Computed values

Crystal  Space group  System  Method  Nearest-neighbour Mg–Te distance, charge state +2 [Å]
α-As2Te3  C2/m  interstitial Mg  r2SCAN+rVV10  2.89